Calculated properties

With r2SCAN, we obtain for orthorhombic AuInTe<sub>3</sub>Zr (010) (space group Cmcm) (14.9 Å thin film) a surface energy γ of 0.10 J/m^2.

Calculations on the (0001) surface of MoPt3Ni3 (space group P63/m) (4.3 Å film) with r2SCAN yield a surface energy γ of 1.90 J/m^2.

Calculations on tetragonal ordered Rb<sub>2</sub>S<sub>0.5</sub>Se<sub>0.5</sub> (101) (space group P4/mmm) (13.5 Å thin film) with MS0 (remark: doubtful: it includes the strain energy of another functional's geometry) yield a surface energy γ of 0.16 J/m^2.

With r2SCAN+D3(BJ)-ATM, we obtain for the (110) surface of CaHe2ZrF6 (space group Fm-3m) (12.1 Å film) a surface energy γ of 0.63 J/m^2.